At the r²SCAN level, Ge (No. 227) ([100] tensile test under a steady hydrostatic tensile preload of 2 GPa, otherwise free to deform, stress and strain zeroed after preloading) shows a shortest Ge-Ge distance (among the unstrained crystal's neighbours, at the highest stress) of 2.68 Å and a longest Ge-Ge distance (among the unstrained crystal's neighbours, at the highest stress) of 2.68 Å.